First-principles data

Q: What does r2SCAN give for an In atom (bonded to 4 O and 1 H; to 4 O without the defect; 2.17 Å from the defect) at interstitial H (charge -1; as H on metal; nearest metals In at 1.8 Å, Zn at 2.0 Å, In at 2.2 Å, In at 2.7 Å and Zn at 2.8 Å) in am-InGaZnO4 (remark: such values missed their lab check, which had only other elements; a learned potential made the glass; usually not the lowest form at this charge; the sign means little, as η is near 1)?
A: The C_Q(¹¹⁵In) is -284 MHz and the η (EFG) is 0.95.

Q: What does HSE06 on r2SCAN geometries give for an In atom (bonded to 5 O at 2.06 to 2.24 Å) in amorphous In-Ga-Zn oxide (In:Ga:Zn = 5:1:6) (defect-free, quenched sample 2) (remark: such values missed their lab check, which had only other elements; a learned potential made the glass)?
A: The C_Q(¹¹⁵In) is -262 MHz.

Task: estimate the HSE06 on r2SCAN geometries result for an In atom (neighbours O at 2.00, 2.06, 2.14, 2.16 and 2.40 Å; nearest metal In at 3.04 Å; 2.34 Å from the defect) at an O vacancy (charge +2; the missing O was bonded to 1 In, 1 Ga and 2 Zn; nearest metals In at 2.3 Å, Zn at 2.4 Å, Zn at 2.5 Å, Ga at 3.1 Å and Zn at 3.2 Å) in amorphous In-Ga-Zn-O (In:Ga:Zn = 4:1:1) (remark: such values missed their lab check, which had only other elements; a learned potential made the glass; includes a lasting rearrangement of the glass).
Answer: C_Q(¹¹⁵In) -413 MHz and η (EFG) 0.76

Task: estimate the LAK on r2SCAN geometries result for an In atom (bonded to 5 O; 3.60 Å from the defect) at interstitial H (charge -1; as H on metal; nearest metals Zn at 1.6 Å, In at 2.1 Å, In at 3.1 Å, In at 3.6 Å and Zn at 3.6 Å) in a-InZnO (In:Zn = 2:1) (remark: such values missed their lab check, which had only other elements; a learned potential made the glass; usually not the lowest form at this charge).
Answer: C_Q(¹¹⁵In) -190 MHz

Q: What does r2SCAN give for an In atom (bonded to 5 O at 2.07 to 2.24 Å) in amorphous In2O3 (defect-free, quenched sample 3) (remark: such values missed their lab check, which had only other elements; a learned potential made the glass)?
A: The C_Q(¹¹⁵In) is 314 MHz and the η (EFG) is 0.23.

Task: estimate the HSE06 on r2SCAN geometries result for an In atom (bonded to 6 O; 2.89 Å from the defect) at interstitial H (charge -1; as a hydroxyl; nearest metals In at 2.4 Å, In at 2.5 Å, In at 2.6 Å, In at 2.9 Å and In at 3.1 Å) in amorphous In-Ga-Zn oxide (In:Ga:Zn = 10:1:1) (remark: such values missed their lab check, which had only other elements; a learned potential made the glass; it may ionize in a larger cell; metals trap two of the electrons, and in HSE06 such forms are almost never as stable as charge +1).
Answer: C_Q(¹¹⁵In) 205 MHz